Within optB88-vdW//r2SCAN+rVV10, the reaction O-H* + Hf(NMe2)4 → O-Hf(NMe2)3* + HNMe2 (Hf(NMe2)4 = tetrakis(dimethylamido)hafnium) at a full inhibitor layer of butanethiol (bound by BuSH + OH* → C4H9S* + H2O; 3.3 per nm²) on OH-terminated amorphous HfO2 (6.7 OH nm⁻²) (simulation cell cross-section 1.19 nm²) (remark: not checked against measurements; one patch of a glass that a learned potential made) is found to have a reaction energy from the separated reactants to the adsorbed products of -0.91 eV and a ΔEr for non-interacting reactants going to non-interacting products of -1.11 eV.

Within scalar-relativistic r2SCAN, the isolated neutral F–Re diatomic system (most stable electronic state found within the spin-unrestricted approach) is found to have a S² expectation value at an internuclear distance of 0.5 Å of 2.01, a S² expectation value at an internuclear distance of 0.6 Å of 2.01, a S² expectation value at an internuclear distance of 0.7 Å of 0.00, a S² expectation value at an internuclear distance of 0.8 Å of 0.00, a S² expectation value at an internuclear distance of 0.9 Å of 0.00 and a S² expectation value at an internuclear distance of 1 Å of 0.00.